Formula & Case & Method & Remark & Result \\
\hline
polar orthorhombic (Pca21) Hf0.25Zr0.75O2 with Ge on 3.12% of the cation sites & stress-free, one quasi-random Zr24Hf7GeO64 cell & r²SCAN+rVV10 & - & ECN of Ge 5.6; average length of bonds to Ge 1.929 angstrom; ECN of Zr 6.7; average length of bonds to Zr 2.142 angstrom; ECN of Hf 6.7; average length of bonds to Hf 2.126 angstrom \\
tetragonal ZrO$_{2}$:Ge (P42/nmc, Ge at 6.25% of cations) & clamped to the polar phase's (111) plane at +2% biaxial strain, in its own lowest orientation, one quasi-random Zr30Ge2O64 cell & r²SCAN+rVV10 & the tetragonal cell is distorted, and is tetragonal only on average & ECN of Ge 4.0; average length of bonds to Ge 1.796 angstrom; ECN of Zr 6.3; average length of bonds to Zr 2.140 angstrom; ECN of O 3.0; average length of bonds to O 2.101 angstrom \\
tetragonal Hf$_{0.5}$Zr$_{0.5}$O$_{2}$:Ge (P42/nmc, Ge at 6.25% of cations) & clamped to the polar phase's (111) plane at +2% biaxial strain, in its own lowest orientation, one quasi-random Hf15Zr15Ge2O64 cell & r²SCAN+rVV10 & the tetragonal cell is distorted, and is tetragonal only on average & ECN of Ge 4.0; average length of bonds to Ge 1.793 angstrom; ECN of Hf 6.2; average length of bonds to Hf 2.117 angstrom; ECN of Zr 6.6; average length of bonds to Zr 2.148 angstrom \\
Ge-substituted Hf$_{0.5}$Zr$_{0.5}$O$_{2}$ (monoclinic, P21/c) with a Ge cation fraction of 6.25% & stress-free, one quasi-random Hf15Zr15Ge2O64 cell & r²SCAN+rVV10 & - & ECN of Ge 5.6; average length of bonds to Ge 1.925 angstrom; ECN of Hf 6.6; average length of bonds to Hf 2.121 angstrom; ECN of Zr 6.5; average length of bonds to Zr 2.129 angstrom \\